{"compound": "Ge2Sb2Se5", "space_group": "Cm, no. 8", "method": "r2SCAN", "V/N [Å^3/atom]": 27.0}
{"compound": "GeC", "space_group": "R-3m, no. 166", "method": "PBE", "D_calc [g/cm³]": 5.572, "mean nearest-neighbor separation [Å]": 1.792, "length of lattice vector a [Å]": 3.252, "unit cell dimension c [Å]": 16.52, "average Ge-site bond length (3 nearest neighbors) [Å]": 2.014}